Simulation summary

Compound & Theory & Remark & Valence offset (film less substrate) [eV] & Conduction offset (film less substrate) [eV] \\
\hline
orthorhombic K$_2$PtS$_2$(011)/cubic Ge(111) heterostructure & r²SCAN+rVV10 with HSE06 band edges & - & -1.78 & -0.0485 \\
I4/mmm KAgO(110) on P61 In2Se3(10-10) & r²SCAN+rVV10 with HSE06 band edges & - & -0.0749 & 1.02 \\
P63/mmc SrIn2P2(0001) on Fm-3m ZrO2(111) & r²SCAN+rVV10 with HSE06 band edges & - & 3.63 & -0.366 \\
Fm-3m Xe(110) on Pnma Ca2Ge(011) & r²SCAN+rVV10 with HSE06 band edges & - & -6.00 & 0.275 \\
P21/m ZrSe3(001) on Fm-3m CeO2(110) & r²SCAN+rVV10 with HSE06 band edges & - & 0.285 & -2.25 \\
orthorhombic K$_2$S$_3$(010)/monoclinic TaON(100) heterostructure & r²SCAN+rVV10 with HSE06 band edges & - & 1.09 & 0.384 \\
I-42d CuGaSe2(110) on P-4m2 AlGaAs2(100) [zincblende (110)] & r²SCAN+rVV10 with HSE06 band edges & - & -0.143 & -0.529 \\
Fm-3m NaI(110) on F-43m ZnS(110) & r²SCAN+rVV10 with HSE06 band edges & - & -0.556 & 0.508 \\
anti-K2NiF4-type Ca$_4$Bi$_2$O(001)/cubic Xe(100) heterostructure & r²SCAN+rVV10 with HSE06 band edges & - & 4.62 & -1.43 \\
monoclinic NdPO$_4$(001)/hexagonal MoTe$_2$(0001) heterostructure & r²SCAN+rVV10 with HSE06 band edges & 4f levels left out & -3.81 & 2.50 \\
tetragonal CuInSe$_2$(101)/hexagonal Si$_3$N$_4$(11$\bar{2}$0) heterostructure & r²SCAN+rVV10 with HSE06 band edges & - & 1.94 & -3.10 \\
tetragonal Sr$_4$As$_2$O(001)/4H SiC(10$\bar{1}$0) heterostructure & r²SCAN+rVV10 with HSE06 band edges & - & 0.948 & -0.445 \\